Calculated properties

Calculations on monoclinic TiSnO2 [No. 10] with r2SCAN+U+rVV10 yield a volume per atom of 14.9 Å³ per atom.
With r2SCAN, we obtain for rhombohedral BaTh3ON4 [No. 160] a volume per atom of 18.0 Å³ per atom.